Computed values

PtAu2Zn (space group P4mm), Al substituting for Zn, 1 in 8 | r2SCAN meta-GGA | substitution energy E_sub: -1.0 eV